Calculated properties

| crystal | space group | theory | remark | double-layer capacitance (RPBE) [μF/cm²] | E_pzc from RPBE [V] |
|---|---|---|---|---|---|
| BiIn2Te3 | No. 71 | RPBE | on (001) | 16.1 | -0.52 |
| DyPd7Au4 | P-1 | RPBE | on (001) | 13.8 | 0.18 |
| Fe5Co3 | Im-3m | RPBE | on (110) | 23.1 | -0.18 |
| B6Ga3Ni20 | No. 225 | RPBE | on (111) | 16.7 | -0.01 |
| hexagonal Sb2Te | No. 164 | RPBE | on (0001) | 10.8 | -0.59 |
| B3Pd16 | No. 15 | RPBE | on (310) | 17.0 | -0.06 |
| Bi3Te4 | No. 166 | RPBE | on (0001) | 13.9 | -0.53 |